Simulation summary

LAK on r²SCAN geometries gives an In atom (bonded to 4 O and 1 H; to 5 O without the defect; 1.90 Å from the defect) at an O vacancy holding one H (charge +1; as H on metal; the missing O was bonded to 1 In and 2 Ga; nearest metals Zn at 2.0 Å, In at 2.3 Å, Ga at 2.7 Å, Ga at 3.1 Å and Ga at 3.4 Å) in amorphous In-Ga-Zn-O (In:Ga:Zn = 1:4:1) (remark: such values missed their lab check, which had only other elements; a learned potential made the glass; includes a lasting rearrangement of the glass) a C_Q(¹¹⁵In) of -95 MHz.
LAK on r²SCAN geometries gives an In atom (bonded to 5 O; 2.64 Å from the defect) at interstitial H (charge -1; as a hydroxyl; nearest metals In at 2.6 Å, In at 2.6 Å, Ga at 2.7 Å, Ga at 2.8 Å and In at 2.8 Å) in low-density a-InGaZnO₄ (ρ = 5.24 g/cm³) (remark: such values missed their lab check, which had only other elements; a learned potential made the glass; metals trap two of the electrons, and in HSE06 such forms are almost never as stable as charge +1) a C_Q(¹¹⁵In) of 246 MHz.
LAK on r²SCAN geometries predicts that an In atom (bonded to 6 O at 2.07 to 2.60 Å) in amorphous In-Ga oxide (In:Ga = 3:1) (defect-free, quenched sample 3) (remark: such values missed their lab check, which had only other elements; a learned potential made the glass) has a C_Q(¹¹⁵In) of 230 MHz.
r2SCAN predicts that an In atom (bonded to 6 O; 3.18 Å from the defect) at interstitial H (charge -1; as a hydroxyl; nearest metals Ga at 2.5 Å, In at 2.6 Å, In at 2.8 Å, In at 2.9 Å and In at 3.0 Å) in amorphous In-Ga oxide (In:Ga = 1:1) (remark: such values missed their lab check, which had only other elements; a learned potential made the glass; metals trap two of the electrons, and in HSE06 such forms are almost never as stable as charge +1; includes a lasting rearrangement of the glass; the sign means little, as η is near 1) has a C_Q(¹¹⁵In) of 207 MHz and a quadrupolar asymmetry parameter η_Q of 0.99.